| Compound | Symmetry | System | Theory | Calculated direct gap Eg,dir [eV] |
|---|---|---|---|---|
| cubic MgRbF3 | Pm-3m, no. 221 | lattice fixed to that of CsMgF3 | DFT-r2SCAN | 7.707 |